PbSnSSe (Pmm2) | PET-OMAD-S (machine-learned potential) | Hill shear modulus 19.28 GPa | Hill-averaged Young's modulus 50.14 GPa | polycrystalline Poisson's ratio ν (Hill average) 0.300 | polycrystalline longitudinal sound velocity 3.142 km/s | S-wave velocity of the polycrystalline material 1.679 km/s | Debye temperature ΘD from the average sound velocity 187.2 K
TaPt2 (Immm) | DFT-LDA (remark: without LO-TO splitting) | highest phonon wavenumber at q = 0 (without LO–TO splitting) 176 cm-1
CdPbS2 (R3m), on the lattice of CdHgS2 | hybrid DFT (HSE06) | computed band gap Eg 1.45 eV
CoSn2 (I4/mcm), under uniaxial strain of +2.4% in the [100] direction, other dimensions fixed | hybrid DFT (HSE06) | computed band gap Eg 0.00 eV
InMoO4F (C2/m) | DFT (PBEsol) (remark: without LO-TO splitting) | highest phonon wavenumber at q = 0 (without LO–TO splitting) 977 cm-1
Ag2InGaSeTe3 (P1) | AM05 | computed band gap Eg 0.21 eV
LaMg6In2 (P4/mmm), lattice parameters set to SrMg6In2 values | DFT (r2SCAN) | mean density of states in a window of roughly ±0.2 eV centred on EF 0.387 states/eV per atom
Ga2MoWO8F2 (P-4m2) | hybrid DFT (HSE06) | lowest optical phonon frequency at Γ (imaginary shown as negative) -43.47 cm-1